Simulation summary

Compound & Symmetry & System & Theory & Remark & net spin moment [μB/atom] \\
\hline
Fe3Zn & R-3m & spins ferromagnetic & MS-PBEl & - & 2.0 \\
hexagonal PrNi5 & P6/mmm, #191 & ε_biax = +0.8% in the (0001) plane & MGGAC & doubtful & 0.6 \\
hexagonal MoPt3Co2 & P-6m2, #187 & - & HLE17 & - & 0.7 \\
tetragonal Na2MnSiSe4 & P-4, #81 & - & HSE06 & - & 0.0 \\